crystal & space group & case & method & result \\
\hline
Zr2CN & C2/m & +2.4% isotropic strain within the (001) plane & DFT-PBE & lattice constant a 11.18 Å; lattice constant b 3.372 Å; lattice constant c 5.637 Å; density 6.620 g/cm³; mean distance to the nearest neighbour 2.316 Å; shortest distance from Zr to its first shell of neighbours 2.314 Å \\
GaAlP2 & P3m1 & +2% strain along the [1-100] axis, no transverse cell relaxation & DFT-PBEsol & energy relative to the unstrained cell 3.890 meV/atom; uniaxial stress, positive in tension 3.017 GPa \\